Calculated properties

1. Ca2Rh4InAs3 in P-4m2: r2SCAN ε″ (interband, 3 eV) 7.3, ε″ (interband, 5 eV) 6.9
2. Pd2AgAu3 in Fddd: r2SCAN mean Bader charge on palladium atoms 0.04 e, mean Bader charge on silver atoms 0.28 e, mean Bader charge on gold atoms -0.12 e
3. KAlSn2F8 in P-1: r2SCAN Eg (r2SCAN, no SOC) 4.32 eV
4. La2YIr4Ge3 in P-4m2: r2SCAN Re(ε) at 633 nm 11, imaginary part of the dielectric constant at a wavelength of 633 nm 14
5. TmPtSn in P-62m: r2SCAN Pt–Sn nearest-neighbor distance 2.77 Å, Tm–Pt nearest-neighbor distance 3.00 Å
6. BaTi4Te8 in R-3m: r2SCAN+rVV10 Ba 5p orbital occupancy per atom 6.0, EF-referenced center of mass of the occupied Ba 5p partial DOS -14.34 eV, Ti 3d orbital occupancy per atom 2.8, EF-referenced center of mass of the occupied Ti 3d partial DOS -2.31 eV, Te 5s orbital occupancy per atom 1.8, EF-referenced center of mass of the occupied Te 5s partial DOS -11.33 eV
7. Ti9C2O4 in P-3c1: r2SCAN ρλ figure of merit along the worst transport axis 22.6 ×10⁻¹⁶ Ω m²
8. CuAlBrCl3 in P1: r2SCAN+rVV10 magnitude of the Al quadrupole coupling constant 0.950 MHz, highest pure quadrupole resonance frequency of aluminum 0.280 MHz, electric field gradient Vzz at Br 24.8 ×10²¹ V/m², Br quadrupolar asymmetry parameter ηQ 0.88, magnitude of the Br quadrupole coupling constant 185 MHz, highest pure quadrupole resonance frequency of bromine 104 MHz